Computed values

Compound  Symmetry  Functional  Volume per atom [Å³/atom]
Pb3MgS4  No. 221  DFT (PBEsol)  24